Calculated properties

Task: estimate the rev-vdW-DF2//r2SCAN+rVV10 result for the etch step (*Si)SiCl3 + *Ge-Cl → *Si-*Ge + SiCl4(g), where the two that stay were already bonded before the step (SiCl4 leaving, with a neighbour's Cl; once the site has reacted with 2 HCl) on Si₀.₅Ge₀.₅(100)-2×1 with one Cl saturating the dangling bond of each dimer atom (Si–Cl = 2.04/2.04/2.04 Å and Si–Si = 2.38 Å at the reacting Si before scission of its 2.38 Å bond, 1.22 nm² supercell) (remark: r2SCAN+rVV10 missed its lab check on barriers; includes the strain of a crowded layer; may include the relief of strain in an etched pit; one random arrangement of the alloy).
Answer: reverse barrier (from the adsorbed products) 0.72 eV